a 3-layer stack of H-MoTe2 in AbA CaC AbA stacking (sites lettered from the bottom, anions in capitals, in an applied vertical field D/ε0, positive upward, atoms held fixed, steps are vacuum above minus below, without the applied field's own drop) was studied in r²SCAN+rVV10 (remark: not checked against measurements), where its potential step at an applied field of -2 V/nm equals -3776.1 mV, its potential step at an applied field of -1 V/nm equals -1887.9 mV, its potential step at an applied field of -0.4 V/nm equals -755.3 mV, its potential step at an applied field of 0 V/nm equals 0.0 mV, its potential step at an applied field of 0.4 V/nm equals 755.3 mV and its potential step at an applied field of 1 V/nm equals 1887.9 mV.
a CuInP2S6-type monolayer of CuInP2Se6 in its polar form (the polar form is taken with its dipole pointing up, in an applied vertical field D/ε0, positive upward, atoms held fixed, steps are vacuum above minus below, without the applied field's own drop) was studied in HSE06 on r²SCAN+rVV10 geometries (remark: not checked against measurements), where its potential step at an applied field of -2 V/nm equals -715.9 mV, its potential step at an applied field of 0 V/nm equals 375.3 mV and its potential step at an applied field of 2 V/nm equals 1466.3 mV.
an antiparallel bilayer of WS2 on MoS2 in AbA BaB stacking (sites lettered from the bottom, anions in capitals, strained to a common lattice, in an applied vertical field D/ε0, positive upward, atoms held fixed, steps are vacuum above minus below, without the applied field's own drop) was studied in rev-vdW-DF2 (remark: not checked against measurements), where its potential step at an applied field of -2 V/nm equals -2045.0 mV, its potential step at an applied field of -1 V/nm equals -1005.0 mV, its potential step at an applied field of -0.4 V/nm equals -381.1 mV, its potential step at an applied field of 0 V/nm equals 34.8 mV, its potential step at an applied field of 0.4 V/nm equals 450.7 mV and its potential step at an applied field of 1 V/nm equals 1074.8 mV.
a vertical heterostructure of anti-aligned WSe2 (bottom, AbA) and MoSe2 (top, CbC) monolayers (sites lettered from the bottom, anions in capitals, strained to a common lattice, in an applied vertical field D/ε0, positive upward, atoms held fixed, steps are vacuum above minus below, without the applied field's own drop) was studied in r²SCAN+rVV10 (remark: not checked against measurements), where its potential step at an applied field of -2 V/nm equals -2254.7 mV, its potential step at an applied field of -1 V/nm equals -1143.7 mV, its potential step at an applied field of -0.4 V/nm equals -477.2 mV, its potential step at an applied field of 0 V/nm equals -33.2 mV, its potential step at an applied field of 0.4 V/nm equals 410.9 mV and its potential step at an applied field of 1 V/nm equals 1076.9 mV.
Within r²SCAN+rVV10, a parallel bilayer of WS2 in AbA BcB stacking (sites lettered from the bottom, anions in capitals, in an applied vertical field D/ε0, positive upward, atoms held fixed, steps are vacuum above minus below, without the applied field's own drop) (remark: not checked against measurements) is found to have a potential step at an applied field of -2 V/nm of -2088.5 mV, a potential step at an applied field of -1 V/nm of -1070.7 mV, a potential step at an applied field of -0.4 V/nm of -460.3 mV, a potential step at an applied field of 0 V/nm of -53.2 mV, a potential step at an applied field of 0.4 V/nm of 353.9 mV and a potential step at an applied field of 1 V/nm of 964.2 mV.
Within LDA, a parallel bilayer of WSi2N4 in AbBcBbA BcCaCcB stacking (sites lettered from the bottom, anions in capitals, in an applied vertical field D/ε0, positive upward, atoms held fixed, steps are vacuum above minus below, without the applied field's own drop) (remark: not checked against measurements) is found to have a potential step at an applied field of -2 V/nm of -2950.4 mV, a potential step at an applied field of -1 V/nm of -1405.9 mV, a potential step at an applied field of -0.4 V/nm of -479.1 mV, a potential step at an applied field of 0 V/nm of 138.9 mV, a potential step at an applied field of 0.4 V/nm of 756.8 mV and a potential step at an applied field of 1 V/nm of 1683.8 mV.
Within rev-vdW-DF2, a nanosheet of InSe with 3 quadruple layers arranged as AbbA BccB CaaC (sites lettered from the bottom, anions in capitals, in an applied vertical field D/ε0, positive upward, atoms held fixed, steps are vacuum above minus below, without the applied field's own drop) (remark: not checked against measurements) is found to have a potential step at an applied field of -2 V/nm of -4495.6 mV, a potential step at an applied field of -1 V/nm of -2254.9 mV, a potential step at an applied field of -0.4 V/nm of -911.0 mV, a potential step at an applied field of 0 V/nm of -15.1 mV, a potential step at an applied field of 0.4 V/nm of 880.8 mV and a potential step at an applied field of 1 V/nm of 2224.6 mV.
a parallel bilayer of BN in Ab Bc stacking (sites lettered from the bottom, anions in capitals, in an applied vertical field D/ε0, positive upward, atoms held fixed, steps are vacuum above minus below, without the applied field's own drop) was studied in HSE06 on r²SCAN+rVV10 geometries (remark: not checked against measurements), where its potential step at an applied field of -2 V/nm equals -699.4 mV, its potential step at an applied field of 0 V/nm equals 108.7 mV and its potential step at an applied field of 2 V/nm equals 918.3 mV.